Computed values

- CaAl2Si2-type BaMg₂As₂, C-for-As substitution: r2SCAN+rVV10 with HSE06 band edges unpaired electrons (charge 0) 1, unpaired electrons (charge -1) 0.00
- Y4C2Te (R-3m): r2SCAN+rVV10 magnetisation 0.018 T, spin polarisation at Fermi level 9 %
- CaAu₂Ge₂(103) surface (I4/mmm), Au-terminated, with Ge beneath: r²SCAN work function 4.2 eV
- famatinite Cu₃SbS₄ (I4̄2m), neutral S vacancy, S-rich chemical potentials: r²SCAN formation energy 0.9 eV